{"compound": "a free-standing (001) film of 6 cation layers cut from antipolar orthorhombic (Pbca) Hf0.5Zr0.5O2", "system": "indexed on a 10.0 × 5.2 × 5.1 Å cell, Hf and Zr in alternate planes, bare, doped with 1 La for Hf and 1 interstitial H per 53 Å² cell, dopants in the outermost cation layer", "method": "LDA on r²SCAN+rVV10 geometries", "remark": "the same calculation in r2SCAN+rVV10 missed its lab check; includes a lasting rearrangement of the host; includes a rearrangement of a face with the dopants in the middle", "E_seg vs. slab center (negative favors segregation) [eV per La]": -2.627}